Within r2SCAN, interstitial C in Zr6N in P-31m is found to have a C–host binding energy for a single guest atom of 1.84 eV, a volume change on inserting one C atom of 6.0 Å^3 and a total magnetic moment of the cell with one extra C atom relative to the pristine cell of 0.00 μB. The C_i defect in trigonal ordered ZnTe0.8Se0.2 in P3m1 was studied in r2SCAN+rVV10 (remark: with the framework broken), where its C–host binding energy for a single guest atom equals -4.45 eV. Within r2SCAN+U, the C_i defect in cubic Ba2FeUO6 in Fm-3m is found to have a C–host binding energy for a single guest atom of -3.76 eV, a volume change on inserting one C atom of 36.5 Å^3 and a total magnetic moment of the cell with one extra C atom relative to the pristine cell of -4 μB. The C_i defect in orthorhombic Ag3Sn was studied in r2SCAN, where its C–host binding energy for a single guest atom equals -4.09 eV, its volume change on inserting one C atom equals 10.5 Å^3 and its total magnetic moment of the cell with one extra C atom relative to the pristine cell equals 0.00 μB.